Computed values

Compound, Space group, Method, Mean distance d_avg of the 7 nearest atoms from the Cs site [Å]
ordered CsSn₀.₅Ge₀.₅Cl₃, #6, r²SCAN, 3.576